Computed values

compound & system & functional & remark & result \\
\hline
a-In–Ga–Zn–O with cation ratio In:Ga:Zn = 2:1:3 & O atom (bonded to 4 Zn; 3.70 Å from the defect) at interstitial H (charge -1; as a hydroxyl; nearest metals Zn at 2.3 Å, Zn at 2.4 Å, Zn at 2.5 Å, Zn at 2.6 Å and In at 2.8 Å) & LAK on r²SCAN geometries & such values missed their lab check; a learned potential made the glass; metals trap two of the electrons, and in HSE06 such forms are almost never as stable as charge +1; includes a lasting rearrangement of the glass & ¹⁷O C_Q 2.21 MHz \\
amorphous InGaZnO4 (cooled at 3 K/ps) & O atom (bonded to 1 In, 1 Ga and 1 Zn; 3.37 Å from the defect) at an O vacancy (charge +2; the missing O was bonded to 2 In and 1 Ga; nearest metals In at 2.0 Å, Ga at 2.1 Å, Ga at 2.5 Å, In at 2.7 Å and Ga at 3.3 Å) & r2SCAN & such values missed their lab check; a learned potential made the glass & ¹⁷O C_Q 4.32 MHz; electric field gradient asymmetry parameter 0.59 \\
amorphous oxide of In and Zn in the atomic ratio 2:1 & O atom (bonded to 3 In and 1 Zn; 3.80 Å from the defect) at an O vacancy (charge 0; the missing O was bonded to 1 In and 3 Zn; nearest metals Zn at 1.9 Å, In at 2.2 Å, Zn at 2.3 Å, Zn at 2.3 Å and In at 3.3 Å) & r2SCAN & such values missed their lab check; a learned potential made the glass; includes a lasting rearrangement of the glass & ¹⁷O C_Q -2.12 MHz; electric field gradient asymmetry parameter 0.73 \\
a-In–Ga–Zn–O with cation ratio In:Ga:Zn = 2:3:1 & O atom (bonded to 1 In and 2 Ga; 3.26 Å from the defect) at an O vacancy (charge 0; the missing O was bonded to 2 In and 2 Ga; nearest metals Ga at 1.6 Å, In at 1.8 Å, In at 2.5 Å, Ga at 2.8 Å and Zn at 2.9 Å) & HSE06 on r²SCAN geometries & such values missed their lab check; a learned potential made the glass & ¹⁷O C_Q 5.88 MHz \\
a-In–Ga–Zn–O with cation ratio In:Ga:Zn = 10:1:1 & O atom (bonded to 4 In; 2.97 Å from the defect) at an O vacancy (charge +2; the missing O was bonded to 4 In; nearest metals In at 2.2 Å, In at 2.4 Å, In at 2.7 Å, In at 2.8 Å and In at 3.5 Å) & r2SCAN & such values missed their lab check; a learned potential made the glass & ¹⁷O C_Q 4.24 MHz; electric field gradient asymmetry parameter 0.42 \\
amorphous oxide of In and Ga in the atomic ratio 1:5 & O atom (bonded to 3 Ga; 3.53 Å from the defect) at interstitial H (charge -1; as a hydroxyl; nearest metals Ga at 2.2 Å, Ga at 2.3 Å, Ga at 2.3 Å, Ga at 2.6 Å and Ga at 2.7 Å) & r2SCAN & such values missed their lab check; a learned potential made the glass; metals trap two of the electrons, and in HSE06 such forms are almost never as stable as charge +1; includes a lasting rearrangement of the glass & ¹⁷O C_Q 4.86 MHz; electric field gradient asymmetry parameter 0.73 \\
amorphous oxide of In and Zn in the atomic ratio 1:3 & O atom (neighbours Zn at 1.95 Å (which has 4 O), Zn at 2.05 Å (5 O), In at 2.14 Å (4 O), In at 2.27 Å (6 O); 1.93 Å from the defect) at an O vacancy (charge +2; the missing O was bonded to 1 In and 3 Zn; nearest metals Zn at 2.3 Å, In at 2.3 Å, Zn at 2.6 Å, Zn at 2.7 Å and Zn at 2.7 Å) & r2SCAN & such values missed their lab check; a learned potential made the glass & ¹⁷O C_Q -2.81 MHz; electric field gradient asymmetry parameter 0.31 \\
a-In–Ga–Zn–O with cation ratio In:Ga:Zn = 3:2:1 & O atom (neighbours Ga at 1.88 Å (which has 4 O), Ga at 1.95 Å (5 O), In at 2.18 Å (6 O), Zn at 2.22 Å (5 O); 3.56 Å from the defect) at interstitial H (charge -1; as H on metal; nearest metals Ga at 1.6 Å, Zn at 1.8 Å, Ga at 2.9 Å, Ga at 3.2 Å and In at 3.4 Å) & HSE06 on r²SCAN geometries & such values missed their lab check; a learned potential made the glass; usually not the lowest form at this charge & ¹⁷O C_Q 3.75 MHz; electric field gradient asymmetry parameter 0.68 \\
amorphous In-Ga-Zn oxide (In:Ga:Zn = 1:3:6) & O atom (bonded to 2 Ga and 1 Zn; 3.84 Å from the defect) at interstitial H (charge -1; as H on metal; nearest metals Zn at 1.6 Å, Zn at 1.7 Å, Zn at 2.9 Å, Zn at 3.1 Å and Zn at 3.2 Å) & r2SCAN & such values missed their lab check; a learned potential made the glass; usually not the lowest form at this charge; includes a lasting rearrangement of the glass & ¹⁷O C_Q 4.54 MHz; electric field gradient asymmetry parameter 0.46 \\
Ga2O3 in the amorphous state & O atom (bonded to 3 Ga at 1.82 to 1.94 Å), melt-quench model no. 6, without defects & HSE06 on r²SCAN geometries & such values missed their lab check; a learned potential made the glass & ¹⁷O C_Q 5.46 MHz \\
amorphous In-Zn oxide (In:Zn = 1:2) & O atom (bonded to 2 In and 2 Zn at 1.95 to 2.39 Å), defect-free, quenched sample 6 & HSE06 on r²SCAN geometries & such values missed their lab check; a learned potential made the glass & ¹⁷O C_Q 2.78 MHz \\
amorphous In-Ga-Zn oxide (In:Ga:Zn = 1:3:2) & O atom (bonded to 1 In, 1 Ga and 1 Zn; 2.81 Å from the defect) at interstitial H (charge +1; as a hydroxyl; nearest metals Zn at 2.2 Å, Zn at 2.4 Å, In at 2.6 Å, Zn at 2.6 Å and Ga at 2.9 Å) & r2SCAN & such values missed their lab check; a learned potential made the glass & ¹⁷O C_Q 4.95 MHz; electric field gradient asymmetry parameter 0.12 \\